Formula; Symmetry; System; Theory; Remark; Result; experimental value
rock-salt gallium mononitride; -; -; HSE06@PBE; -; calculated smallest direct gap 3.394 eV; GaN (P63mc): band gap = 3.5 eV (bulk)
ordered Mg0.75Zn0.25O; P4/mmm; -; DFT (PBE); -; volume 9.8 Å³/atom; -
ordered In0.25Ga0.25Al0.5N; P3m1; -; HSE06@PBE; -; calculated band gap 2.28 eV; -
Hf3VC4; Pm-3m; -; rev-vdW-DF2; -; formation energy -0.81 eV/atom; -
SrPbTi2O6; P4/mmm; +2% equibiaxial strain in (001); HSE03; -; calculated smallest direct gap 3.119 eV; -
V2TaMoSi4; Pmm2; -; DFT (PBEsol); -; "density 7.308 g/cm³; mean distance to the nearest neighbour 2.538 Å; lattice constant a 3.053 Å; lattice constant b 7.774 Å; lattice constant c 4.701 Å; mean distance from the V site to its 12 nearest neighbours 2.721 Å"; -
Hg3Bi2; Pn-3m; -; DFT (PBEsol); -; density of states within about 0.2 eV of the Fermi level 0.451 states/eV per atom; -
CdMnTe2; R3m; -; DFT (PBE); not the ground state; "density 5.147 g/cm³; mean distance to the nearest neighbour 2.772 Å; lattice constant a 4.602 Å; lattice constant c 22.30 Å; shortest distance from Cd to another atom 2.854 Å"; -